Q: What does r²SCAN give for RhFe₈Nb₃ in P3m1, trigonal?
A: The net moment is 1.5 μB per atom.

Q: What does r2SCAN+rVV10 give for SnLa₂As₄ in P4̄m2, tetragonal?
A: The colour CIELAB (L*) is 68, the colour CIELAB (a*) is 1, the colour CIELAB (b*) is -5 and the colour CIELAB (C*) is 5.

Task: estimate the r²SCAN result for Hf₂C in Fd3̄m, cubic.
Answer: interband ε2 (0.5 eV) 21, interband ε2 (0.75 eV) 53, interband ε2 (1 eV) 38, interband ε2 (1.25 eV) 31, interband ε2 (1.5 eV) 24 and interband ε2 (2 eV) 16

Q: What does r2SCAN+rVV10 give for Sr₂Sb₂S₅ in P2₁/c, monoclinic?
A: The energy above hull is 2 meV/atom, the cohesive energy is 4.07 eV/atom, the density is 3.82 g/cm³ and the formation energy with spin-orbit coupling is -1.306 eV/atom.